Relaxed structures from a DFT study of interstitial Cu at the Frank partial of vacancy type in Si (Fd-3m)

They can include metastable forms and reference structures, such as a clean host or a free molecule. Learned potentials proposed many of the starting structures, and made any amorphous part.

The defect in the dipole's cell (CuSi616, charge +1), relaxed in r2SCAN:
617
Lattice="21.269 -20.057 -2.2998 19.0102 20.057 1.6686 0 0 15.3992" pbc="T T T"
Si 31.866 -7.065 -0.559
Si 34.044 -6.063 -0.591
Si 34.058 -3.67 -0.619
Si 29.572 -3.219 -0.62
Si 36.288 -2.793 -0.621
Si 22.998 -13.385 -0.361
Si 23.026 -11.034 -0.366
Si 29.717 -10.602 -0.448
Si 25.255 -10.167 -0.395
Si 25.283 -7.81 -0.396
Si 20.738 -7.296 -0.358
Si 27.474 -6.821 -0.437
Si 20.727 -4.99 -0.353
Si 27.492 -4.451 -0.425
Si 22.928 -4.218 -0.363
Si 18.597 -1.135 -0.367
Si 18.444 -17.278 -0.336
Si 20.717 -16.523 -0.345
Si 20.743 -14.173 -0.34
Si 16.198 -13.305 -0.299
Si 16.204 -10.945 -0.293
Si 18.487 -10.335 -0.329
Si 18.499 -8.017 -0.337
Si 14.02 -6.876 -0.293
Si 14.036 -4.543 -0.329
Si 16.342 -4.168 -0.344
Si 22.745 -1.939 -0.294
Si 11.76 -9.706 -0.193
Si 11.73 -7.319 -0.163
Si 24.858 -1.124 -0.233
Si 7.358 -6.045 -0.083
Si 24.762 1.139 -0.108
Si 27.027 1.405 -0.082
Si 7.393 -3.629 -0.042
Si 9.663 -2.882 -0.047
Si 2.823 -0.38 0.043
Si 7.314 0.44 0.13
Si 9.549 -0.347 0.241
Cu 29.183 1.582 0.816
Si 30.785 -0.015 1.091
Si 33.063 -0.474 1.197
Si 30.733 -3.911 1.327
Si 32.933 -2.909 1.314
Si 13.18 -1.365 1.275
Si 39.709 -0.38 1.304
Si 37.463 0.395 1.281
Si 30.726 -6.339 1.369
Si 15.458 -1.137 1.432
Si 30.638 3.227 1.437
Si 32.947 3.686 1.368
Si 32.932 6.106 1.413
Si 26.372 -13.258 1.537
Si 26.397 -10.883 1.525
Si 28.58 -9.888 1.484
Si 28.615 -7.501 1.478
Si 24.125 -7.139 1.537
Si 26.317 -3.866 1.527
Si 15.432 1.128 1.53
Si 28.543 7.386 1.498
Si 28.517 9.768 1.522
Si 21.865 -17.287 1.577
Si 24.123 -16.488 1.569
Si 17.323 -14.12 1.618
Si 24.143 -14.126 1.561
Si 19.6 -13.42 1.591
Si 19.625 -11.081 1.592
Si 21.879 -10.314 1.564
Si 15.116 -10.083 1.641
Si 21.898 -7.981 1.563
Si 15.11 -7.74 1.627
Si 17.4 -7.237 1.592
Si 17.42 -4.94 1.581
Si 24.123 -4.809 1.552
Si 19.638 -4.224 1.576
Si 12.967 -3.652 1.594
Si 19.609 -1.918 1.567
Si 21.752 -1.146 1.629
Si 17.539 1.95 1.605
Si 26.243 4.577 1.644
Si 26.26 6.915 1.611
Si 21.8 10.362 1.65
Si 24.08 10.986 1.616
Si 24.095 13.347 1.625
Si 12.842 -10.627 1.715
Si 26.082 -1.569 1.684
Si 21.693 1.154 1.683
Si 17.358 4.228 1.679
Si 23.94 4.201 1.66
Si 12.775 4.42 1.738
Si 19.556 5.008 1.669
Si 19.547 7.315 1.676
Si 14.993 7.805 1.713
Si 21.784 8.044 1.656
Si 15.026 10.164 1.714
Si 17.252 11.042 1.686
Si 17.283 13.394 1.682
Si 19.538 14.187 1.662
Si 19.567 16.537 1.669
Si 21.839 17.293 1.661
Si 8.412 -6.985 1.827
Si 10.658 -6.363 1.788
Si 10.663 -3.946 1.836
Si 23.831 1.934 1.811
Si 12.803 6.796 1.753
Si 10.569 10.589 1.766
Si 3.979 -3.549 1.911
Si 6.249 -2.798 1.9
Si 3.997 2.802 1.944
Si 10.694 3.145 1.932
Si 6.232 3.66 1.935
Si 6.242 6.054 1.909
Si 8.421 7.052 1.876
Si 6.197 -0.386 2.03
Si 3.961 0.409 1.98
Si 27.721 0.112 2.062
Si 10.567 0.681 2.223
Si 29.709 -0.81 3.013
Si 12.606 -0.117 3.143
Si 34.061 -3.672 3.249
Si 36.29 -2.794 3.231
Si 36.336 -0.399 3.199
Si 34.104 0.402 3.166
Si 31.866 -7.064 3.297
Si 34.044 -6.064 3.266
Si 29.576 -3.239 3.27
Si 34.043 2.818 3.288
Si 36.311 3.571 3.265
Si 29.717 -10.601 3.404
Si 27.472 -6.822 3.416
Si 27.489 -4.453 3.437
Si 16.454 -1.899 3.377
Si 14.223 1.584 3.449
Si 29.608 4.097 3.412
Si 29.614 6.487 3.425
Si 31.875 7.045 3.36
Si 18.445 -17.277 3.516
Si 20.717 -16.523 3.505
Si 20.743 -14.173 3.511
Si 22.999 -13.385 3.489
Si 23.027 -11.034 3.485
Si 18.484 -10.338 3.522
Si 25.255 -10.167 3.455
Si 18.499 -8.019 3.514
Si 25.283 -7.811 3.456
Si 20.739 -7.295 3.492
Si 20.731 -4.987 3.497
Si 14.036 -4.542 3.521
Si 16.342 -4.167 3.505
Si 22.933 -4.211 3.487
Si 18.596 -1.135 3.482
Si 18.542 1.165 3.534
Si 25.172 7.78 3.544
Si 25.171 10.125 3.533
Si 27.441 10.687 3.467
Si 16.189 -13.317 3.551
Si 16.201 -10.954 3.557
Si 14.02 -6.875 3.558
Si 22.773 -1.929 3.551
Si 24.886 -1.105 3.618
Si 20.682 1.939 3.599
Si 27.317 3.7 3.574
Si 13.974 3.868 3.638
Si 20.649 4.245 3.59
Si 16.163 4.82 3.614
Si 22.865 4.969 3.588
Si 16.16 7.147 3.631
Si 22.885 7.267 3.578
Si 18.385 7.996 3.606
Si 18.404 10.329 3.606
Si 13.885 10.881 3.645
Si 20.656 11.101 3.58
Si 13.914 13.256 3.635
Si 20.684 13.44 3.583
Si 16.139 14.134 3.611
Si 22.96 14.145 3.558
Si 16.162 16.498 3.604
Si 18.418 17.3 3.597
Si 11.761 -9.704 3.659
Si 11.731 -7.318 3.688
Si 24.859 1.161 3.735
Si 11.668 7.489 3.691
Si 11.706 9.878 3.686
Si 7.358 -6.045 3.768
Si 7.393 -3.629 3.808
Si 9.663 -2.882 3.803
Si 9.562 6.321 3.801
Si 2.823 -0.38 3.893
Si 0.576 0.394 3.869
Si 27.141 1.405 3.901
Si 7.367 2.876 3.863
Si 9.549 3.891 3.85
Si 7.314 0.441 3.98
Si 9.549 -0.346 4.091
Si 30.747 0.344 4.927
Si 13.179 -1.365 5.125
Si 32.977 -0.44 5.051
Si 37.467 0.395 5.136
Si 30.728 -6.346 5.231
Si 30.746 -3.924 5.194
Si 32.917 -2.88 5.161
Si 39.711 -0.38 5.157
Si 30.623 2.914 5.223
Si 32.891 3.661 5.222
Si 28.579 -9.887 5.336
Si 28.615 -7.5 5.331
Si 15.457 -1.136 5.281
Si 32.924 6.083 5.263
Si 21.865 -17.286 5.428
Si 24.123 -16.488 5.42
Si 24.143 -14.126 5.412
Si 19.598 -13.421 5.44
Si 26.372 -13.258 5.387
Si 19.624 -11.082 5.441
Si 26.398 -10.882 5.375
Si 21.878 -10.315 5.414
Si 21.897 -7.983 5.413
Si 17.397 -7.24 5.441
Si 24.123 -7.139 5.388
Si 17.418 -4.942 5.43
Si 24.119 -4.811 5.404
Si 19.637 -4.225 5.424
Si 26.307 -3.864 5.384
Si 12.966 -3.652 5.444
Si 19.615 -1.92 5.412
Si 15.431 1.128 5.379
Si 28.541 7.398 5.368
Si 28.517 9.775 5.383
Si 17.321 -14.123 5.467
Si 15.11 -10.092 5.49
Si 15.107 -7.747 5.476
Si 21.759 -1.148 5.471
Si 21.705 1.152 5.526
Si 17.538 1.95 5.455
Si 17.358 4.229 5.528
Si 23.943 4.193 5.511
Si 26.244 4.582 5.499
Si 19.557 5.008 5.519
Si 26.26 6.917 5.466
Si 19.547 7.314 5.526
Si 21.784 8.044 5.507
Si 21.8 10.362 5.5
Si 17.252 11.042 5.536
Si 24.08 10.985 5.466
Si 24.095 13.346 5.475
Si 17.283 13.394 5.533
Si 19.537 14.188 5.512
Si 19.567 16.538 5.519
Si 21.839 17.294 5.511
Si 12.836 -10.641 5.564
Si 10.658 -6.363 5.638
Si 26.08 -1.573 5.554
Si 23.847 1.921 5.634
Si 12.775 4.42 5.588
Si 12.803 6.797 5.603
Si 14.992 7.805 5.563
Si 15.025 10.164 5.565
Si 10.568 10.59 5.618
Si 8.412 -6.983 5.679
Si 10.663 -3.945 5.686
Si 6.248 -2.797 5.749
Si 8.421 7.052 5.727
Si 3.978 -3.548 5.76
Si 3.96 0.409 5.83
Si 3.997 2.802 5.794
Si 10.694 3.145 5.782
Si 6.232 3.66 5.785
Si 6.242 6.054 5.76
Si 6.197 -0.385 5.88
Si 27.691 0.133 5.876
Si 10.567 0.681 6.073
Si 29.725 -0.674 6.8
Si 36.325 -0.397 7.045
Si 12.606 -0.117 6.992
Si 34.089 0.402 6.998
Si 34.042 -6.055 7.114
Si 34.053 -3.658 7.091
Si 29.591 -3.147 7.093
Si 36.286 -2.791 7.08
Si 34.034 2.818 7.126
Si 36.304 3.57 7.114
Si 31.869 -7.068 7.152
Si 16.455 -1.9 7.224
Si 29.622 3.976 7.193
Si 29.624 6.402 7.243
Si 31.868 7.027 7.203
Si 22.999 -13.383 7.339
Si 23.029 -11.031 7.334
Si 29.717 -10.602 7.254
Si 25.258 -10.16 7.305
Si 25.289 -7.801 7.305
Si 20.735 -7.299 7.342
Si 27.48 -6.799 7.266
Si 20.725 -4.992 7.347
Si 27.51 -4.421 7.281
Si 22.925 -4.217 7.337
Si 18.598 -1.136 7.326
Si 14.224 1.584 7.299
Si 27.441 10.69 7.322
Si 18.442 -17.277 7.363
Si 20.715 -16.522 7.355
Si 20.743 -14.172 7.36
Si 16.186 -13.32 7.399
Si 16.199 -10.958 7.406
Si 18.481 -10.34 7.371
Si 18.496 -8.022 7.363
Si 14.019 -6.879 7.406
Si 14.035 -4.545 7.37
Si 16.341 -4.169 7.354
Si 22.754 -1.937 7.403
Si 18.547 1.164 7.381
Si 20.689 1.937 7.442
Si 27.318 3.678 7.419
Si 20.65 4.243 7.439
Si 22.866 4.966 7.436
Si 22.885 7.264 7.428
Si 25.172 7.78 7.396
Si 25.171 10.124 7.384
Si 20.655 11.102 7.43
Si 20.683 13.44 7.432
Si 22.959 14.146 7.407
Si 18.419 17.3 7.448
Si 11.759 -9.71 7.506
Si 11.729 -7.322 7.537
Si 24.862 -1.114 7.47
Si 13.974 3.868 7.488
Si 16.162 4.82 7.463
Si 16.159 7.146 7.48
Si 11.668 7.489 7.541
Si 18.384 7.997 7.455
Si 11.706 9.877 7.537
Si 18.403 10.329 7.456
Si 13.885 10.879 7.497
Si 13.915 13.255 7.489
Si 16.139 14.134 7.462
Si 16.163 16.497 7.456
Si 7.357 -6.041 7.617
Si 24.836 1.151 7.58
Si 7.392 -3.626 7.657
Si 9.663 -2.882 7.652
Si 2.823 -0.38 7.744
Si 0.577 0.394 7.721
Si 27.112 1.389 7.735
Si 7.368 2.876 7.713
Si 9.55 3.891 7.701
Si 9.562 6.321 7.651
Si 7.314 0.441 7.83
Si 9.549 -0.346 7.941
Si 30.74 0.363 8.781
Si 32.972 -0.43 8.895
Si 30.737 -3.892 9.023
Si 32.916 -2.869 9.01
Si 13.182 -1.366 8.974
Si 39.707 -0.379 9.005
Si 37.46 0.395 8.982
Si 30.723 -6.326 9.07
Si 15.46 -1.137 9.129
Si 30.621 2.906 9.075
Si 32.889 3.656 9.067
Si 32.922 6.077 9.109
Si 26.372 -13.256 9.237
Si 26.399 -10.88 9.224
Si 28.579 -9.883 9.183
Si 28.617 -7.494 9.177
Si 24.123 -7.139 9.237
Si 26.309 -3.863 9.227
Si 15.433 1.128 9.227
Si 28.552 7.357 9.191
Si 28.521 9.748 9.22
Si 21.865 -17.286 9.276
Si 24.123 -16.488 9.269
Si 17.32 -14.123 9.315
Si 24.144 -14.125 9.261
Si 19.597 -13.422 9.29
Si 19.623 -11.083 9.291
Si 21.878 -10.316 9.264
Si 15.109 -10.093 9.339
Si 21.896 -7.983 9.262
Si 15.106 -7.748 9.325
Si 17.395 -7.242 9.291
Si 17.415 -4.944 9.28
Si 24.12 -4.812 9.251
Si 19.633 -4.227 9.274
Si 12.967 -3.652 9.293
Si 19.603 -1.921 9.262
Si 21.744 -1.149 9.321
Si 17.541 1.949 9.301
Si 26.248 4.573 9.34
Si 26.264 6.908 9.312
Si 21.799 10.362 9.349
Si 24.078 10.988 9.314
Si 24.094 13.349 9.324
Si 12.835 -10.642 9.412
Si 26.068 -1.575 9.4
Si 21.695 1.151 9.378
Si 17.357 4.227 9.377
Si 23.945 4.188 9.358
Si 12.775 4.419 9.438
Si 19.555 5.008 9.366
Si 19.545 7.314 9.374
Si 14.993 7.804 9.414
Si 21.782 8.044 9.354
Si 15.026 10.163 9.416
Si 17.252 11.042 9.386
Si 17.284 13.394 9.383
Si 19.538 14.188 9.363
Si 19.567 16.538 9.37
Si 21.839 17.294 9.361
Si 8.412 -6.985 9.522
Si 10.658 -6.364 9.486
Si 10.663 -3.946 9.535
Si 23.836 1.918 9.482
Si 12.804 6.795 9.453
Si 10.57 10.588 9.471
Si 3.979 -3.549 9.611
Si 6.248 -2.797 9.6
Si 3.997 2.802 9.644
Si 10.694 3.144 9.632
Si 6.233 3.66 9.635
Si 6.242 6.054 9.61
Si 8.421 7.052 9.578
Si 6.198 -0.386 9.73
Si 27.686 0.126 9.705
Si 3.961 0.409 9.68
Si 10.569 0.68 9.923
Si 29.717 -0.675 10.643
Si 12.609 -0.118 10.842
Si 34.085 0.402 10.845
Si 34.052 -3.657 10.937
Si 29.589 -3.147 10.939
Si 36.285 -2.791 10.929
Si 36.322 -0.396 10.895
Si 31.868 -7.064 10.988
Si 34.041 -6.053 10.961
Si 34.033 2.818 10.973
Si 36.303 3.57 10.963
Si 29.622 3.977 11.043
Si 31.867 7.026 11.049
Si 29.717 -10.602 11.101
Si 27.48 -6.8 11.113
Si 27.508 -4.422 11.126
Si 16.453 -1.899 11.076
Si 14.226 1.583 11.148
Si 29.623 6.401 11.091
Si 18.444 -17.276 11.211
Si 20.717 -16.522 11.204
Si 20.744 -14.172 11.209
Si 23 -13.383 11.189
Si 16.186 -13.319 11.249
Si 23.029 -11.031 11.183
Si 18.481 -10.341 11.22
Si 25.258 -10.161 11.154
Si 18.495 -8.022 11.212
Si 25.289 -7.802 11.153
Si 20.734 -7.3 11.191
Si 20.723 -4.993 11.195
Si 14.036 -4.543 11.22
Si 16.341 -4.168 11.204
Si 22.923 -4.219 11.183
Si 22.742 -1.94 11.25
Si 18.595 -1.135 11.179
Si 18.541 1.164 11.232
Si 25.169 7.785 11.234
Si 25.17 10.128 11.229
Si 27.441 10.687 11.156
Si 16.198 -10.957 11.256
Si 14.019 -6.877 11.255
Si 24.847 -1.119 11.311
Si 20.682 1.939 11.291
Si 27.319 3.676 11.263
Si 13.975 3.867 11.338
Si 20.647 4.244 11.287
Si 16.163 4.818 11.313
Si 22.863 4.967 11.278
Si 16.16 7.145 11.33
Si 22.884 7.265 11.274
Si 18.384 7.996 11.305
Si 18.404 10.328 11.305
Si 13.885 10.882 11.346
Si 20.656 11.101 11.279
Si 13.914 13.259 11.335
Si 20.684 13.44 11.282
Si 16.139 14.135 11.311
Si 22.96 14.145 11.258
Si 16.16 16.499 11.304
Si 18.417 17.3 11.297
Si 11.76 -9.707 11.354
Si 11.73 -7.32 11.386
Si 24.831 1.147 11.426
Si 11.669 7.486 11.391
Si 11.709 9.873 11.387
Si 7.358 -6.046 11.465
Si 7.393 -3.63 11.507
Si 9.663 -2.883 11.502
Si 9.562 6.319 11.5
Si 2.823 -0.38 11.593
Si 0.577 0.394 11.569
Si 27.109 1.382 11.561
Si 7.368 2.875 11.563
Si 9.55 3.89 11.55
Si 7.314 0.441 11.68
Si 9.55 -0.347 11.791
Si 30.733 0.353 12.631
Si 32.968 -0.437 12.741
Si 13.181 -1.365 12.825
Si 37.464 0.396 12.828
Si 30.727 -6.34 12.914
Si 30.741 -3.914 12.86
Si 32.915 -2.877 12.861
Si 39.71 -0.38 12.854
Si 30.622 2.912 12.931
Si 32.891 3.66 12.913
Si 28.579 -9.887 13.031
Si 28.616 -7.499 13.024
Si 15.459 -1.137 12.981
Si 32.921 6.08 12.957
Si 28.542 7.388 13.022
Si 21.865 -17.286 13.126
Si 24.123 -16.488 13.118
Si 24.143 -14.126 13.11
Si 19.599 -13.421 13.139
Si 26.372 -13.258 13.086
Si 19.624 -11.082 13.14
Si 26.398 -10.882 13.073
Si 21.878 -10.317 13.113
Si 21.894 -7.985 13.111
Si 17.397 -7.24 13.14
Si 24.121 -7.143 13.085
Si 17.417 -4.942 13.13
Si 24.114 -4.817 13.098
Si 19.636 -4.225 13.124
Si 26.303 -3.877 13.073
Si 12.967 -3.652 13.143
Si 19.606 -1.92 13.115
Si 15.432 1.128 13.079
Si 28.518 9.768 13.062
Si 17.321 -14.12 13.165
Si 15.111 -10.088 13.188
Si 15.107 -7.744 13.175
Si 26.045 -1.592 13.238
Si 21.748 -1.148 13.174
Si 21.689 1.152 13.227
Si 17.54 1.95 13.154
Si 17.358 4.228 13.228
Si 23.938 4.197 13.206
Si 26.235 4.597 13.162
Si 19.556 5.008 13.217
Si 26.257 6.928 13.153
Si 19.547 7.314 13.225
Si 21.783 8.044 13.203
Si 21.8 10.362 13.199
Si 17.253 11.042 13.235
Si 24.08 10.985 13.164
Si 24.095 13.347 13.174
Si 17.284 13.394 13.232
Si 19.538 14.188 13.212
Si 19.567 16.538 13.218
Si 21.839 17.294 13.211
Si 12.837 -10.635 13.262
Si 10.658 -6.364 13.336
Si 23.829 1.927 13.321
Si 12.776 4.418 13.288
Si 12.804 6.794 13.303
Si 14.993 7.804 13.263
Si 15.027 10.163 13.264
Si 10.569 10.589 13.315
Si 8.413 -6.986 13.374
Si 10.663 -3.946 13.385
Si 6.249 -2.799 13.449
Si 8.421 7.052 13.426
Si 3.979 -3.549 13.46
Si 27.668 0.098 13.521
Si 3.961 0.409 13.529
Si 3.997 2.802 13.493
Si 10.694 3.144 13.482
Si 6.232 3.66 13.484
Si 6.242 6.054 13.459
Si 6.197 -0.386 13.579
Si 10.568 0.68 13.773
Si 29.698 -0.775 14.444
Si 36.33 -0.397 14.741
Si 12.607 -0.118 14.692
Si 34.096 0.405 14.678
Si 34.039 2.82 14.813
Si 36.309 3.572 14.813
Si 16.455 -1.899 14.927
Si 29.605 4.059 14.862
Si 29.607 6.469 14.93
Si 31.869 7.033 14.898
Si 14.224 1.583 14.999
Si 27.442 10.686 15.01
Si 18.544 1.165 15.084
Si 20.685 1.94 15.146
Si 27.292 3.715 15.092
Si 20.648 4.245 15.139
Si 22.863 4.97 15.132
Si 22.884 7.268 15.126
Si 25.171 7.782 15.091
Si 25.171 10.126 15.082
Si 20.656 11.101 15.129
Si 20.684 13.44 15.132
Si 22.96 14.145 15.107
Si 18.418 17.3 15.146
Si 13.975 3.867 15.188
Si 16.163 4.82 15.163
Si 16.16 7.146 15.18
Si 11.668 7.488 15.239
Si 18.385 7.996 15.155
Si 11.706 9.877 15.234
Si 18.404 10.328 15.155
Si 13.885 10.88 15.193
Si 13.915 13.256 15.181
Si 16.139 14.134 15.16
Si 16.162 16.498 15.152
Si 9.562 6.321 15.35
Si 0.577 0.394 15.418
Si 7.368 2.876 15.412
Si 9.55 3.891 15.4
